GGA-PBEsol run on Rh2Ni4AlGe5 (I4/mmm) finished: bulk modulus = 174 GPa
SevenNet-l3i5 (machine-learned potential) run on TiWCrC3 (P3m1) finished: lowest optical phonon at the zone centre (negative if imaginary) = 31.44 cm⁻¹
MS0 run on Pd8B3C (P422) finished: density of states within about 0.4 eV of the Fermi level = 0.370 states/eV per atom
GGA-PBEsol run on CaAs2 (Cmcm) finished: energy relative to the P21/m structure = 31.45 meV/atom
OFR2 run on BePb4SSe4 (R3m) finished: volume = 30.9 Å³ per atom
optB88-vdW run on SrNiZnAl2 (I4mm), keeping the SrPtZnAl2 lattice finished: density of states within about 0.2 eV of the Fermi level = 0.633 states/eV per atom
r²SCAN run on Cu4TiTe4 (I-42m), at p = 8 GPa finished: static dielectric constant = 13.5
GGA-PBEsol run on Rb2TiBr4Cl2 (I4/mmm) finished: volume = 30.0 Å³ per atom
mBEEF run on SrSbNO2 (Ima2) finished: theoretical band gap = 0.49 eV
PET-OMAD-S (machine-learned potential) run on Ta5WN6 (P-6) finished: formation energy = -1.15 eV per atom
rVV10 run on RuNiCuGa (F-43m) finished: density of states within about 0.2 eV of the Fermi level = 1.098 states/eV per atom, mean Fermi velocity = 2.620 10⁵ m/s, shear modulus (Hill average) = 56.34 GPa, Young's modulus (Hill average) = 152.8 GPa, elastic constant C11 = 207.9 GPa, elastic constant C12 = 161.6 GPa
r²SCAN+D3(BJ)-ATM run on BaSrTa2N2O4 (I4mm) finished: volume = 13.8 Å³ per atom
SOGGA run on Hg3Mg2Zn2Se7 (P1) finished: electron effective mass = 0.06 electron masses
DFT-LDA run on NbNi6Al (P-6m2) finished: formation energy = -0.38 eV per atom
GFN1-xTB (tight binding) run on SnGe6C (Cm) finished: theoretical band gap = 0.00 eV
PBEsol0 run on CsSnCl3 (I4/mcm) finished: lowest optical phonon at the zone centre (negative if imaginary) = -83.22 cm⁻¹